Q: What does PBEsol ΔSCF on r2SCAN geometries give for Se on O's site in InGaZnO4 [P2/m] (Ga and Zn ordered in rows, charge 0, on the O site with 1 Ga at 1.94 Å and 3 In at 2.21 to 2.23 Å, atom: In with 5 O at 2.11 to 2.29 Å and 1 Se at 2.52 Å, 2.5 Å from the defect) (remark: such values missed their lab check, which had only other elements)?
A: The In 3d XPS chemical shift vs. the equivalent site in the defect-free crystal is -0.01 eV and the In 3d BE shift referenced to the mean over In sites in the pristine host is 0.01 eV.